Fr2CuCrS4 (Fddd); r²SCAN+rVV10; heat of formation: -1.0 eV atom⁻¹
BaNiUS4 (P-1); r²SCAN; heat of formation: -1.6 eV atom⁻¹
Dy3Au3Sb4 (dysprosium gold antimonide) (I-43d, #220); r²SCAN; heat of formation: -0.9 eV atom⁻¹
LaIr2GaSi (lanthanum iridium gallium silicide) (P4/nmm, #129); r²SCAN; heat of formation: -1.0 eV atom⁻¹
Sc-Zr-Co compound ScZrCo (Cmc2_1, #36); r²SCAN; heat of formation: -0.1 eV atom⁻¹
As2BaF12 (P1, #1); r²SCAN+rVV10; heat of formation: -2.8 eV atom⁻¹
STe3Y4 (Cmmm, #65); r²SCAN+rVV10; heat of formation: -1.7 eV atom⁻¹
BiSb3O9 (P21/m); r²SCAN; heat of formation: -1.5 eV atom⁻¹
Ba-Au-Sn compound BaAu4Sn4 (C2/m, #12); r²SCAN; heat of formation: -0.4 eV atom⁻¹
RbNaTl2Br8 (I-4); r²SCAN+rVV10; heat of formation: -1.0 eV atom⁻¹
C20H18FeO (P21); r²SCAN+rVV10; heat of formation: 0.0 eV atom⁻¹
SrCaZn2 (Fm-3m); r²SCAN; heat of formation: -0.2 eV atom⁻¹
NaInBr2 (Fd-3m); r²SCAN+rVV10; heat of formation: -1.2 eV atom⁻¹
alpha-NaO3V; r²SCAN; heat of formation: -2.5 eV atom⁻¹; vs measured: formation enthalpy -1191.6 kJ/mol (monoclinic, 298 K)
Y-Rh-Zn compound Y3Rh4Zn (P4/mmm, #123); r²SCAN; heat of formation: -0.7 eV atom⁻¹
Pt-Cu-Zn-Sn compound PtCuZn3Sn2 (P6_3/mmc, #194); r²SCAN; heat of formation: -0.2 eV atom⁻¹
ScCu2Au8 (C2/m); r²SCAN; heat of formation: -0.3 eV atom⁻¹
Pd-Pt-Zn compound Pd2Pt3Zn3 (Immm, #71); r²SCAN; heat of formation: -0.5 eV atom⁻¹
C6H8N2O6 (C2/c, #15); r²SCAN+rVV10; heat of formation: -0.6 eV atom⁻¹
Ru-Ir compound Ru2Ir (Pnma, #62); r²SCAN; heat of formation: -0.1 eV atom⁻¹
AgBiPtS3 (silver bismuth platinum sulfide) (P2_12_12_1, #19); r²SCAN; heat of formation: -0.4 eV atom⁻¹
BBaGaO4 (Pccn, #56); r²SCAN; heat of formation: -2.7 eV atom⁻¹
Mg2Pd4Cu2B (magnesium palladium copper boride) (I4/mmm, #139); r²SCAN; heat of formation: -0.4 eV atom⁻¹
Fr2LiF3 (francium lithium fluoride) (C2/m, #12); r²SCAN; heat of formation: -2.9 eV atom⁻¹
GaGeTe3Tl (Cmcm, #63); r²SCAN+rVV10; heat of formation: -0.3 eV atom⁻¹
Y-Mg-Pt-Zn compound YMgPt2Zn2 (P-3m1, #164); r²SCAN; heat of formation: -0.9 eV atom⁻¹
La-Co-Ni compound La12Co5Ni (C2/m, #12); r²SCAN+rVV10; heat of formation: 0.0 eV atom⁻¹
Sr2RhPt3In4 (P-4m2); r²SCAN; heat of formation: -0.7 eV atom⁻¹
CuMgO6Se2 (C2/m, #12); r²SCAN; heat of formation: -1.3 eV atom⁻¹
MnWO4 (manganese tungsten oxide) (I-4m2, #119); r²SCAN+U; heat of formation: -2.1 eV atom⁻¹; vs measured: MnWO4 (P2/c): formation enthalpy -315.52 kcal/mol (298 K, derived using literature thermochemical data, hydrogen reduction equilibrium)
Mg-Ti-Pt compound MgTi4Pt5 (P4/mmm, #123); r²SCAN; heat of formation: -1.0 eV atom⁻¹
Cl10Cs3SU2 (I4/mmm, #139); r²SCAN+U; heat of formation: -2.1 eV atom⁻¹